Within r²SCAN, LaAu3Al3 (Pmmn, #59) is found to have a permittivity at 633 nm (ε1) of -3.3 and a permittivity at 633 nm (ε2) of 16.